Computed values

Calculations on ScTiGa2 (space group Fm-3m, No. 225) with DFT-r2SCAN yield a density of 5.58 g/cm³, an energy above competing phases of 123 meV/atom, a cohesive energy of 4.08 eV/atom and a states at Fermi level of 0.48 per eV per atom.
With DFT-r2SCAN, we obtain for ZnFe2ReO6 (space group R3, No. 146) a volume of 10.5 Å³/atom.
With DFT-r2SCAN, we obtain for CsRbPbSn (space group C2/c, No. 15) a density of 4.73 g/cm³ and a cohesive energy of 2.25 eV/atom.
With DFT-r2SCAN, we obtain for RbLu(O2)2 (space group I-42d, No. 122) a computed band gap of 3.76 eV.
With DFT-r2SCAN, we obtain for LiCo(CN2)2 (space group P-3m1) (no spin) a volume of 9.4 Å³/atom.
With GW (G0W0 from r2SCAN), we obtain for potassium tetrafluoroscandate (KScF4) (space group Amm2, No. 38) (start: r²SCAN) a computed band gap of 10.91 eV.
With PBEsol+U+V, we obtain for manganese(III) fluoride (MnF3) (space group C2/c, No. 15) (element: Mn) a mean U by linear response of 6.66 eV, a mean V to the ligands by linear response of 1.36 eV and a d share of the valence-band top by PBEsol+U+V of 36 %.
With DFT-r2SCAN, we obtain for MnVO3 (space group P1, No. 1) a largest atomic moment of 3.75 μB, a magnetisation of 0.00 T and a lead of parallel spins over the best other order of -14.1 meV per magnetic atom.
With DFT-r2SCAN, we obtain for SrAg3(PO4)2 (space group C2/m, No. 12) a largest atomic moment of 0.41 μB, a magnetisation of 0.00 T and a lead of parallel spins over the best other order of -25 meV per magnetic atom.
Calculations on LuYO3 (space group Cm) with DFT-r2SCAN yield an energy of formation of -3.83 eV/atom.
With DFT-r2SCAN, we obtain for CaP2N4 (space group Ama2, No. 40) a net moment of 0.00 μB/atom.
Calculations on ScMnB4 (space group P6/mmm) with DFT-r2SCAN yield a density of 4.50 g/cm³, a cohesive energy of 5.97 eV/atom and a states at Fermi level of 0.273 per eV per atom.
Calculations on BaMg5Sb4 (space group R3m, No. 160) with HSEsol yield a computed band gap of 0.63 eV.
Calculations on Li3Zn2SbO6 (space group C2/m, No. 12) with DFT-r2SCAN yield a volume of 9.6 Å³/atom.
With r2SCAN+U, we obtain for TlCrCl3 (space group Cc, No. 9) a volume of 25.7 Å³/atom.
With DFT-HSE06, we obtain for iron oxyfluoride (FeOF) (space group P21/c, No. 14) a volume of 12.2 Å³/atom.
With DFT-HSE06, we obtain for BaW2O7 (space group R-3m, No. 166) an energy of formation of -2.41 eV/atom.
Calculations on MgAlBO4 (space group Pnma) with PBE0 yield a net moment of 0.00 μB/atom.
With r2SCAN+U, we obtain for tetragonal lithium manganese(III) oxide a mean voltage of taking out all its Li of 3.33 V.
With DFT-r2SCAN, we obtain for LiMnF3 (space group R3c, No. 161) a volume of 10.9 Å³/atom.
Calculations on RbLiHg2Br6 (space group P1, No. 1) with r2SCAN+rVV10 yield an energy of formation of -1.06 eV/atom.
With DFT-r2SCAN, we obtain for MnVF6 (space group P21/c, No. 14) an energy of formation of -3.08 eV/atom.
Calculations on tellurium (Te) (space group Cmcm, No. 63) with DFT-PBE yield a net moment of 0.00 μB/atom.
With PBEsol against the same mixture, we obtain for TaNCl (space group Pmmn) (compare: mixture) an energy in PBEsol above the mixture of its competing phases of 38 meV per atom.
Calculations on CaLu2O2F4 (space group P-3m1, No. 164) with DFT-HSE06 yield a computed least direct gap of 7.04 eV, a density of 7.15 g/cm³ and an energy above competing phases of 27 meV/atom.
Calculations on CsNiO3 (space group P63/mmc) with DFT-r2SCAN yield an energy of formation of -1.02 eV/atom.
Calculations on LuNi3B2 (space group P6/mmm) with DFT-r2SCAN yield a volume of 10.7 Å³/atom.
Calculations on CeNi9Si4 (space group I4/mcm, No. 140) with DFT-r2SCAN yield a largest atomic moment of 0.60 μB, a magnetisation of 0.00 T, a size of the spin polarisation at Fermi level of 0.0 % and a lead of parallel spins over the best other order of -7 meV per magnetic atom.
Calculations on barium nickel fluoride (BaNiF4) (space group Cmc21, No. 36) with DFT-HSE06 yield an energy of formation of -3.27 eV/atom.
Calculations on TiFeAs (space group P4/nmm) with DFT-PBEsol (remark: the magnetic order is undecided) yield a largest atomic moment of 0.63 μB, a magnetisation of 0.16 T, a size of the spin polarisation at Fermi level of 54 % and a lead of parallel spins over the best other order of 2 meV per magnetic atom.
With DFT-r2SCAN, we obtain for gold(I) oxide (Au2O) (space group Pn-3m, No. 224) an energy of formation of 0.06 eV/atom.
Calculations on ThOs2 (space group P63/mmc, No. 194) (non-spin-polarized) with DFT-PBE yield a density of 17.66 g/cm³, a cohesive energy of 7.94 eV/atom and a states at Fermi level of 0.99 per eV per atom.